DFT results

## Re$_2$SnO$_9$ [C2/c]
r2SCAN results
net magnetic moment μ: 0.00 μB/atom

## Zr$_{2}$CH$_{2}$ [P-3m1, trigonal]
r²SCAN+rVV10 results
net magnetic moment μ: 0.00 μB/atom

## RaCaRh$_{2}$H$_{6}$ [Fm-3m, cubic]
r2SCAN results
net magnetic moment μ: 0.00 μB/atom

## KCuMnSe$_{2}$ [I-4m2, tetragonal]
r²SCAN+rVV10 results
net magnetic moment μ: 0.00 μB/atom

## LiAcBi2Te [P4/nmm]
LDA results
net magnetic moment μ: 0.00 μB/atom

## Li$_{15}$Cu$_{8}$Ge$_{6}$ [R-3m, rhombohedral]
BEEF-vdW results
net magnetic moment μ: 0.00 μB/atom

## In(H$_{2}$PO$_{2}$)$_{3}$ [R-3, rhombohedral]
r2SCAN results
net magnetic moment μ: 0.00 μB/atom

## NbBeSi [P6$_{3}$/mmc, hexagonal]
r2SCAN results
net magnetic moment μ: 0.00 μB/atom

## TaOs [Pmma]
r2SCAN results
net magnetic moment μ: 0.00 μB/atom

## LaNiCu4 [Cmmm]
r2SCAN results
net magnetic moment μ: 0.00 μB/atom

## NaCl-type LuBi
r²SCAN+rVV10 results
net magnetic moment μ: 0.00 μB/atom

## La$_{3}$GaN [Imma, orthorhombic]
r2SCAN results
net magnetic moment μ: 0.00 μB/atom

## CaMg(PO$_{4}$)F [C2/c, monoclinic]
r2SCAN results
net magnetic moment μ: 0.00 μB/atom

## CaC$_{6}$ [P6$_{3}$/mmc, hexagonal]
r2SCAN results
net magnetic moment μ: 0.00 μB/atom

## InO(OH) [Cmc21]
r2SCAN results
net magnetic moment μ: 0.00 μB/atom

## PbTiOF$_{4}$ [C2, monoclinic]
r²SCAN+rVV10 results
net magnetic moment μ: 0.00 μB/atom